First-principles data

TPSS run on BeHgS2 (No. 122) finished: hole mass (harmonic mean over directions) = 0.516 m_e